Task: estimate the DFT (r2SCAN) result for LaCo3Sn2 (P63/mmc).
Answer: EFG tensor eigenvalue Vzz for La -1.46 ×10²¹ V/m², EFG asymmetry parameter η at the La site 0.00, magnitude of e²qQ/h at the La site 7.28 MHz, highest nuclear quadrupole resonance frequency of lanthanum 1.56 MHz, EFG tensor eigenvalue Vzz for Sn -4.93 ×10²¹ V/m² and EFG asymmetry parameter η at the Sn site 0.00

Task: estimate the DFT (r2SCAN) result for Ti5Co4Ag (P4/mmm).
Answer: EFG tensor eigenvalue Vzz for Ag -3.48 ×10²¹ V/m² and EFG asymmetry parameter η at the Ag site 0.00

Q: What does DFT (r2SCAN) give for NiCoPdS4 (Imma)?
A: The EFG tensor eigenvalue Vzz for Ni is -1.28 ×10²¹ V/m², the EFG asymmetry parameter η at the Ni site is 0.19, the magnitude of e²qQ/h at the Ni site is 5.00 MHz, the highest nuclear quadrupole resonance frequency of nickel is 2.52 MHz, the EFG tensor eigenvalue Vzz for Co is -1.75 ×10²¹ V/m² and the EFG asymmetry parameter η at the Co site is 0.34.

Task: estimate the r2SCAN+rVV10 result for C7H7ClO2S (P2_1/c).
Answer: EFG tensor eigenvalue Vzz for S 17.0 ×10²¹ V/m², EFG asymmetry parameter η at the S site 0.69, magnitude of e²qQ/h at the S site 28.5 MHz, highest nuclear quadrupole resonance frequency of sulfur 15.3 MHz, EFG tensor eigenvalue Vzz for Cl 34.8 ×10²¹ V/m² and EFG asymmetry parameter η at the Cl site 0.02